According to r²SCAN, AlIn<sub>5</sub>P<sub>5</sub>Sb [Pmm2] (+2% strain along [100], no Poisson relaxation) has an elastic strain energy of 3.760 meV/atom and a uniaxial stress σ (positive in tension) of 2.295 GPa.
At the SevenNet-0 (machine-learned potential) level, AuCuK<sub>2</sub>Cl<sub>6</sub> [I4/mmm] ((001) in-plane biaxial strain of +0.5%) shows an elastic strain energy of 0.101 meV/atom and a mean in-plane stress σ<sub>∥</sub> (positive = tensile) of 0.115 GPa.